First-principles data

With PBE0-D3(BJ)//ωB97X-D3(BJ), we obtain for the reactant-complex minimum on the gas-phase potential energy surface for HfCl<sub>4</sub> + Si(OH)(NH<sub>2</sub>)<sub>3</sub> → Hf(OSi(NH<sub>2</sub>)<sub>3</sub>)Cl<sub>3</sub> + HCl (singlet; second reactant: a molecular model of a silanol on nitride; surface modeled: silicon nitride) (remark: not checked against measurements) a H(298 K) − ΣH(free reactants, 298 K) of -129.5 kJ mol⁻¹.

With harmonic transition-state theory on r²SCAN+rVV10//rev-vdW-DF2, we obtain for the reaction Ir(CH2CHCH2)2* → Ir(CH2CHCH2)(CH2CHCH)* + H* on Al/Ir-terminated IrAl(110) (remark: the same calculation in rev-vdW-DF2 missed its lab check on barriers; a bond is so stretched that an adsorbate may be little more than its pieces) a decadic logarithm of the forward rate coefficient in s⁻¹ at 200 °C of 13.0, a decadic logarithm of the forward rate coefficient in s⁻¹ at 300 °C of 13.0 and a decadic logarithm of the forward rate coefficient in s⁻¹ at 400 °C of 12.9.